Simulation summary

| compound | symmetry | case | theory | remark | defect formation enthalpy ΔHf [eV] |
|---|---|---|---|---|---|
| NbRu2Al | Fm-3m | neutral Al-on-Ru antisite, 32-atom cell, from the pure elements | r2SCAN | - | 1.69 |
| NbWS3Se | P3m1 | neutral S vacancy (site 3 of 3), 24-atom cell, from the pure elements | PBE+D3(BJ) | - | 2.88 |
| CaSO4 | F-43m | neutral S vacancy, 24-atom cell, chemical potentials of the pure elements | LDA | doubtful: it includes the strain energy of another functional's geometry | 14.86 |
| InSc7N8 | Cmmm | neutral F at an interstitial site, 32-atom cell, chemical potentials of the pure elements | PBE | - | 1.34 |